Compound; Space group; Theory; Remark; Phonon-limited resistivity at 300 K [μΩ cm]
Ti6GaAs2; P-62m; r2SCAN meta-GGA; doubtful; 38